We ran HSE06+BSE on alpha-anhydrous cadmium sulfate and found that its binding energy of the lowest direct exciton is 0.813 eV and its refractive index at 589 nm with excitons is 1.766.
When FeLiF$_4$ (Cmmm, no. 65) (uniaxial strain ε = -0.8% along [100]) is calculated with HSE, the longest distance from Fe to its first shell of neighbours is 1.984 Å and the mean transverse strain is 0.168 %.
We ran HSE on In$_2$Co (I4/mcm, no. 140) (remark: doubtful) and found that its calculated band gap is 0.00 eV.
When SnSiSSe$_3$ (P3m1, no. 156) is calculated with r2SCAN+D3(BJ), the volume is 23.1 Å³ per atom.
In the lab, unstrained MgO (Fm-3m) shows a band gap of 7.7 eV (approximate). When MgO (Fm-3m) (-2% uniaxial strain along [001]) is calculated with HSE, the calculated band gap is 6.68 eV.
When Cs2ZnGeCl6 (No. 225) is calculated with HISS (remark: doubtful: the cell's symmetry or starting geometry may have kept it from a lower structure), the calculated band gap is 3.24 eV.
When Nb$_2$MgS$_6$ (C2/m, no. 12) is calculated with MACE-MPA-0 (machine-learned potential) (remark: doubtful: it relaxed to a cell whose proportions differ from the given one's by over 8%; without LO-TO splitting), the highest zone-center phonon frequency is 456 cm⁻¹.
When MgGeP2 (I-42d) is calculated with HSE (remark: without LO-TO splitting), the highest zone-center phonon frequency is 393 cm⁻¹.